We ran DFT (r2SCAN) on a Si dangling bond (backed by three C) with As in place of the Si near the interface of SiO2 on the polar faces of 4H-SiC (0.8 Å into the 4H-SiC from interface 1, the Si face, (0001), of 4H-SiC against SiO2) (remark: one site in one model; not checked against measurements) and found that its passivation reaction energy (negative if exothermic) exchanging atoms with grey As and Si (Fermi level at mid-gap of 4H-SiC) is 0.26 eV.